At the PET-OMat-S (machine-learned potential) level, cadmium at the indium position (CdIn) in TiAgZnIn in P4mm (1 out of 8) shows a substitutional energy of 0.03 eV.
At the vdW-DF2 level, hafnium at the calcium position (HfCa) in fluorite CaF2 (1 out of 8) (remark: doubtful: it includes the strain energy of another functional's geometry) shows a substitutional energy of 5.55 eV.
At the r2SCAN+rVV10 level, antimony at the sulfur position (SbS) (next to 3 Cd and 1 Mg) in Mg2Cd3HgS6 in Cm (1 out of 18) (remark: doubtful: it includes the strain energy of another functional's geometry) shows a substitutional energy of 3.32 eV.
At the r2SCAN+D3(BJ)-ATM level, gold at the palladium position (AuPd) (site 5 of 7) in Pd13Ag3 in Amm2 (1 out of 26) (remark: doubtful: it includes the strain energy of another functional's geometry) shows a substitutional energy of -0.23 eV.
According to HSE06, gallium at the zinc position (GaZn) in ZnMn2Te4 in I4_1/amd (1 out of 4) has a substitutional energy of -0.14 eV.
At the PET-MAD-S 1.6 (machine-learned potential) level, V substituting for Ta in TiTaMo2 in P4/mmm (1 in 8) shows a substitutional energy of 0.27 eV.
At the AM05 level, Ga substituting for Sn (site 1 of 3) in Sn3Ge13 in Cm (1 in 6) (remark: doubtful: it includes the strain energy of another functional's geometry) shows a substitutional energy of -0.09 eV.
At the rVV10 level, chromium at the tin position (CrSn) (site 1 of 2) in SnS2 in R-3m (1 out of 12) shows a substitutional energy of 0.05 eV.